1. monoclinic ZrO2 in P21/c, Cl on O's site next to Nb on Zr's site, charge +1, spin 1/2, on the O site with 3 Zr at a mean 2.09 Å, about C1 symmetry, nucleus: O with 1 Nb at 2.10 Å and 3 Zr at 2.17 to 2.27 Å, 2.1 Å from the atom with the most spin: DD-PBE0 on HSE06 geometries isotropic ¹⁷O hyperfine coupling a -2.19 MHz, axial ¹⁷O hyperfine coupling b (A∥ = a + 2b) -3.70 MHz, quadrupole coupling eQVzz/h of ¹⁷O 1.05 MHz, net spin on the atom (in its Voronoi cell) 0.025 electrons
2. aqueous [VF5(H2O)]⁰/⁻ redox couple: ωB97M-V/C-PCM//B3LYP-D4 with no outer waters and a literature proton hydration energy (remark: the same calculation in ωB97M-V/SMD missed its lab check) standard reduction potential vs SHE 2.64 V
3. Si-Si bond breaking in SiHF-Si by F⁻/NH4⁺ in water, edge site, ten-atom Si cage with H termination, (100)-face cluster model, associative route in 1 M pre-associated etchant with 3 extra explicit solvent waters: PBE0-D3(BJ)/SMD//B3LYP-D4 (remark: this method missed its lab check; no saddle was found, so a constrained structure stands in for it) Gibbs energy of the first transition state relative to the separated reactants (Si-F forms, 25 °C) 32.3 kJ/mol
4. Si replacing Mo at the (112)[1-10] STGB in C11b MoSi2, antisite coverage of 1 atom per 0.82 nm²: DFT (r2SCAN) (remark: not checked against measurements; the antisite atom relaxes over 1 Å off that site) segregation energy from a substitutional site in bulk MoSi2 (negative if bound) (most stable site) -2.39 eV
5. amorphous Ga-Zn oxide (Ga:Zn = 1:1), O atom (bonded to 2 Ga and 1 Zn; to 2 Ga and 2 Zn without the defect; 1.81 Å from the defect) at interstitial H (charge -1; as a hydroxyl; nearest metals Zn at 2.3 Å, Zn at 2.4 Å, Ga at 2.6 Å, Zn at 2.9 Å and Ga at 2.9 Å): HSE06 on r²SCAN geometries (remark: such values missed their lab check; a learned potential made the glass; metals trap two of the electrons; includes a lasting rearrangement of the glass) quadrupole coupling C_Q of ¹⁷O -4.58 MHz
6. gas-phase dissociative electron attachment e⁻ + LaEt2(OH) → LaEt(OH)⁻ + C2H5: CCSD(T)//ωB97X-D3(BJ) (remark: not checked against measurements) thermochemical threshold energy at 0 K 1.76 eV
7. amorphous SiO2 with 4.1 Si-CH3 per nm², band of the symmetric Si-C stretch of CH3 bonded to Si (one mode per cell), lateral cell size 1.5 nm²: r²SCAN+rVV10 (remark: not checked against measurements; one small patch, and a learned potential made the glass; less sure, as it couples to atoms that were held) infrared intensity (per cell, field normal to the surface) 2.0 km/mol
8. anatase titania, Sc replacing Ti (ScTi), spin-polarized, total moment 1 μB at charge state 0 and 0 μB at charge state -1: hybrid DFT (HSE06) (remark: the same atoms are lower as another defect; the host also self-traps holes; from an extrapolated curve; such barriers missed their lab check, and real ones can be far lower) classical capture barrier from the configuration-coordinate curves (hole capture at charge -1) 0.04 eV, Marcus capture barrier (hole capture at charge -1) 0.06 eV
9. the gas-phase protolysis MoCl3F + HF → MoCl2F2 + HCl: transition-state theory with Eckart tunneling on ωB97M-V//ωB97X-D3(BJ) (remark: this method missed its lab check on rates) log10 of the reaction probability per collision (100 °C, high-pressure limit) -9.3, log10 of the reaction probability per collision (200 °C, high-pressure limit) -8.2, log10 of the reaction probability per collision (300 °C, high-pressure limit) -7.4, log10 of the reaction probability per collision (400 °C, high-pressure limit) -6.8
10. Al2SbAs in P-4m2, Li on Al's site, an ordered alloy: DD-RSH-CAM emission width at 300 K (hole capture at charge -2) 0.25 eV
11. cubic RhAl (rhodium aluminide) in No. 221, Au diffusing by the vacancy mechanism, Rh-site species + V_Rh pair, chemical-potential range cut off by elemental precipitation or spontaneous vacancies, stability against other compounds not imposed: optB86b-vdW on r²SCAN geometries (remark: the same calculation in r2SCAN missed its lab check; an upper bound; diffusion in real samples may be far faster) activation energy of diffusion with equilibrium vacancies (Rh-rich) 4.75 eV, activation energy of diffusion with equilibrium vacancies (Al-rich) 3.02 eV
12. beta-gallium(III) oxide, Be–Mg complex (BeGa–MgGa), charge -1, spin 1/2, on the Ga site with 4 O at a mean 1.84 Å and the Ga site with 6 O at a mean 2.00 Å, about C1 symmetry, nucleus: Ga with 4 O at 1.81 to 1.91 Å, 1.91 Å from the atom with the most spin: r²SCAN on HSE06 geometries (remark: the isotropic part lacks core polarization; in a test radical the isotropic part was over 25% off the all-electron value) isotropic ⁶⁹Ga hyperfine coupling a -80.8 MHz, axial ⁶⁹Ga hyperfine coupling b (A∥ = a + 2b) -1.52 MHz
13. freestanding ZnO thin film with (0001) orientation and 6 cation layers derived from the wurtzite structure (P63mc), 2×2 supercell, 1 OH⁻ adsorbed on the positive surface and as many H⁺ on the negative surface per 36 Å² cell: r²SCAN+rVV10 (remark: not checked against measurements) mean cation Bader charge in cation layer 1 (counted from the polarization's positive face) 1.24 e, mean cation Bader charge in cation layer 2 (counted from the polarization's positive face) 1.26 e, mean cation Bader charge in cation layer 3 (counted from the polarization's positive face) 1.27 e, mean cation Bader charge in cation layer 4 (counted from the polarization's positive face) 1.27 e, mean cation Bader charge in cation layer 5 (counted from the polarization's positive face) 1.27 e, mean cation Bader charge in cation layer 6 (counted from the polarization's positive face) 1.29 e
14. orthorhombic IrSi (iridium monosilicide) in No. 62, Ag diffusing by the vacancy mechanism, at a Si lattice site with a paired Si vacancy, cell axes ordered b < a < c, rich limits bounded by the pure elements or by spontaneously forming vacancies, no competing compounds included: PBEsol on r²SCAN geometries (remark: the same calculation in r2SCAN missed its lab check; diffusion in real samples may be far faster) activation energy of diffusion with equilibrium vacancies (Ir-rich) 2.84 eV, activation energy of diffusion with equilibrium vacancies (Si-rich) 4.30 eV
15. step (CH3)2NNH2* → N(CH3)2* + NH2* on the (0001) surface of ruthenium precovered with 1.9 (Cp) per nm², simulation cell of 1.59 nm² in the surface plane: r²SCAN+rVV10//rev-vdW-DF2 (remark: the same calculation in rev-vdW-DF2 missed its lab check on clean surfaces' barriers) activation barrier from the adsorbed reactant 0.49 eV
16. the aqueous cleavage of the In-O bond of In(OH)2(H2O)-OSn(OH)3 (a cluster model of an oxide of In, Ga, Zn or Sn, such as IGZO or ITO) by HF, 3 further explicit waters, etchant at 1 mol/L, a path on which the metal first binds the new group: LC-ωPBE-D3(BJ)/SMD//B3LYP-D4 (remark: this method missed its lab check; the metal has fewer neighbors than in many solids, so may react far more easily than its film; the metal may hold too few waters; ωB97M-V's barriers on metals are below measured ones; forms with a further bridge, which can be much lower, were left out) Gibbs energy barrier at 25 °C (largest rise from the reactants or any minimum reached first) 43.7 kJ/mol, log10 of the Eyring rate per bond in s⁻¹ (25 °C, 1 mol/L of etchant) 5.1
17. clean (110) surface of GaAs, F atom (bonded to Ga of the surface; one of 2 alike) of reacted SF6 (split into F3S (with no bond to the surface) and 3 × F (on Ga)), surface coverage 0.74 nm⁻²: HSE06 ΔSCF on r²SCAN+rVV10 geometries (remark: not checked against measurements; other products may be lower) core-level F 1s binding-energy shift (relative to F bonded to S in gaseous SF6) -5.54 eV
18. splitting of Ru(CH3)F4* into RuF4* + CH3* on the mixed aluminum/ruthenium-terminated RuAl(110) surface: harmonic transition-state theory on RPBE//rev-vdW-DF2 (remark: the barrier may be far too high, as the top wasn't joined to the reactant; no saddle, as the path falls straight to the products) log10 of the forward rate constant in s⁻¹ (200 °C) 8.0, log10 of the forward rate constant in s⁻¹ (300 °C) 8.7, log10 of the forward rate constant in s⁻¹ (400 °C) 9.2, log10 of the backward rate constant in s⁻¹ (300 °C, per site at unit coverages) 6.1
19. bare Pt(111) surface, ordered monolayer of the alkyne C8H6 (R-C≡CH → RCC* + ½ H2, R = phenyl), grafting density 3.75 molecules/nm², 1 per simulation cell: optB88-vdW on rev-vdW-DF2 geometries (remark: not checked against measurements; noisy by about 0.05 eV) work function of the uncoated surface 6.00 eV
20. zinc-blende-type AlN alloyed with Be and Ge at cation fractions of 4.17% and 4.17%, respectively, 0 GPa, Al44Be2Ge2N48 quasirandom supercell, single configuration: DFT (r2SCAN) (remark: not checked against measurements) energy relative to the wurtzite phase 52.5 meV per formula unit
21. non-crystalline In-Ga oxide of metal composition In:Ga = 2:1, In atom (bonded to 5 O and 1 H; to 6 O without the defect; 2.33 Å from the defect) at an O vacancy holding one H (charge +1; as H on metal; the missing O was bonded to 4 In; nearest metals In at 2.0 Å, In at 2.3 Å, In at 2.4 Å, In at 2.5 Å and In at 3.3 Å): DFT (r2SCAN) (remark: not checked against measurements; a learned potential made the glass; includes a lasting rearrangement of the glass; without the cell's charged background, about 0.2 eV higher per unit of positive charge; with the core hole its sign may differ) initial-state In 1s binding-energy shift (relative to its element's mean in the defect-free film) 0.00 eV, initial-state In 1s binding-energy shift (relative to the same atom without the defect) 0.51 eV
22. β-silicon nitride in No. 176, Cr replacing Si (CrSi), charge q = 0, 2S = 2: PBEsol (partly with r²SCAN force constants) + T-matrix (remark: not checked against measurements; leaves out scattering by the defect's spin or reorientation; this method makes the pure crystal's conductivity far too high) lowest resonant phonon-scattering frequency (sharp or broad, from the scattering phase shifts) 5.0 THz
23. an extra He atom in amorphous MoN, in one cell, at the highest saddle of the easiest endless path, with nearby atoms Mo 1.83, N 1.84, N 1.96, N 1.99, Mo 2.27 Å away, without zero-point energy: DFT (r2SCAN) (remark: not checked against measurements; a lower path may have been missed; for H in metallic glasses such barriers are mostly above the measured ones; a learned potential made the glass) activation energy of permeation (per atom, from He gas) 3.83 eV, activation energy of diffusion 2.80 eV
24. non-crystalline In-Ga oxide of metal composition In:Ga = 3:1, O atom (bonded to 2 In and 1 Ga; 3.54 Å from the defect) at interstitial H (charge -1; as a hydroxyl; nearest metals Ga at 2.7 Å, Ga at 2.7 Å, In at 2.8 Å, In at 2.8 Å and Ga at 3.2 Å): DFT (r2SCAN) (remark: such values missed their lab check; a learned potential made the glass; metals trap two of the electrons, and in HSE06 such forms are almost never as stable as charge +1; includes a lasting rearrangement of the glass) quadrupole coupling C_Q of ¹⁷O 4.72 MHz, field-gradient asymmetry η 0.48
25. Al(CH3CH(CH2)CH3)Cp adsorbed on Al/Cu-terminated η2-CuAl(001) (axes b < c < a): RPBE//rev-vdW-DF2 (remark: the same calculation in rev-vdW-DF2 missed its lab check) formation energy (against Al(s), CH4(g) and H2(g)) 9.82 eV
26. wurtzite AlN co-doped with Zn (16.7% of cation sites) and Ge (16.7% of cation sites), no applied stress, one quasirandom Al32Zn8Ge8N48 supercell, lowest-energy route found for polarity inversion of 48 f.u., path unconstrained: DFT-PBEsol (remark: not checked against measurements) switching barrier 84.3 meV per formula unit
27. bilayer of α-In2Se3-type Ga2Te3 (fourfold side down) in AbBcA BaAcB stacking, stacking notation starts at the bottom, capitals mark anions: r²SCAN+rVV10 (remark: not checked against measurements; rough, as the gap is nearly or fully closed; a layer's own planes slip at some shifts, so it may keep its form only by symmetry) electrostatic potential step (vacuum above minus below) -1253.1 mV, electron transfer from the lower layer to the upper -12.16 ×10¹² cm⁻²
28. ZrSiO4 in I41/amd, La on Zr's site, charge +1, spin 1, about C1 symmetry, nucleus: Zr with 8 O at 2.05 to 2.31 Å, 2.11 Å from the atom with the most spin: r²SCAN on HSE06 geometries (remark: the defect's images may have set the spin's place; the isotropic part lacks core polarization; in a test radical the isotropic part was over 25% off the all-electron value) axial ⁹¹Zr hyperfine coupling b (A∥ = a + 2b) 0.21 MHz
29. the reactant complex of the gas-phase abstraction Ru(MeCp)2 + OH → Ru(cyclo[C(CH2)CHCHCHCH])(MeCp) + H2O, doublet: ωB97X-D3(BJ) C-H distance (bond that the reaction breaks) 1.10 Å, C-H Mayer bond order (bond that the reaction breaks) 0.95, O-H distance (bond that the reaction forms) 2.65 Å, O-H Mayer bond order (bond that the reaction forms) 0.02
30. tetragonal NbP (niobium phosphide) in No. 109, freestanding 1.09-nm-thick (112)-oriented thin film, non-symmetric slab, 10 layers of atoms, niobium-terminated upper face decorated with ordered fluorine adatoms at an areal density of 3.4 nm⁻²: RPBE on rescaled r²SCAN geometries (remark: not checked against measurements) adsorption energy per F atom (against ½ F2, negative if bound, without zero-point energy) -4.39 eV
31. non-crystalline In–Ga–Zn oxide with [In]:[Ga]:[Zn] = 1:2:1, O atom (bonded to 2 Ga and 1 Zn; 3.17 Å from the defect) at an O vacancy (charge 0; the missing O was bonded to 1 In and 2 Ga; nearest metals Ga at 1.6 Å, Ga at 1.6 Å, In at 2.9 Å, Ga at 3.1 Å and Zn at 3.1 Å): DFT (r2SCAN) (remark: such values missed their lab check; a learned potential made the glass) quadrupole coupling C_Q of ¹⁷O -4.83 MHz, field-gradient asymmetry η 0.84
32. alpha-aluminum oxide in No. 167, Te replacing O (TeO), spin-polarized, total moment 1 μB at charge state -1 and 0 μB at charge state -2: DD-r²SCAN (remark: one charge is never the lowest (negative U); such barriers missed their lab check, and real ones can be far lower) classical capture barrier from the configuration-coordinate curves (electron capture at charge -1) 0.07 eV, Marcus capture barrier (electron capture at charge -1) 0.07 eV